Computed values

| Compound | Symmetry | Theory | DOS within ~0.4 eV of E_F [states/eV per atom] | G_H [GPa] | VRH Young's modulus [GPa] | Voigt-Reuss-Hill Poisson ratio ν_VRH | Polycrystalline longitudinal elastic wave velocity v_l [km/s] | v_t (polycrystal) [km/s] |
|---|---|---|---|---|---|---|---|---|
| orthorhombic CaInIr | Pnma | DFT (r2SCAN) | 0.441 | 29.88 | 80.68 | 0.350 | 3.837 | 1.842 |